* Cu<sub>2</sub>BeGeS<sub>4</sub> (Aem2): B3PW91 (remark: doubtful: it includes the strain energy of another functional's geometry) energy relative to the ordered I-4 structure 17.47 meV atom⁻¹